Ag$_{9}$Zn$_{2}$Ga (space group P4/mmm), Zn$_{\mathrm{Ag}}^{0}$ (site 4 of 4), supercell size: 24 atoms, reference: pure elements
functional: r²SCAN
formation energy E$_{f}$: -0.05 eV

ZrPtSe$_{2}$Te$_{2}$ (space group P3m1), V$_{\mathrm{Te}}^{0}$ (site 4 of 4), supercell size: 36 atoms, reference: pure elements
functional: HSE06
remark: doubtful: it includes the strain energy of another functional's geometry
formation energy E$_{f}$: 1.55 eV